DFT results

When the reaction Mo(CH2CHCH2)Cp(CO)2* → MoCp(CO)2* + CH2CHCH2* on Mo(110) precovered with 4.6 O per nm² (1.75 nm² cell) is calculated with r2SCAN+rVV10//rev-vdW-DF2 (remark: the same calculation in rev-vdW-DF2 missed its lab check on clean surfaces' barriers), the activation barrier from the adsorbed reactant is 0.53 eV.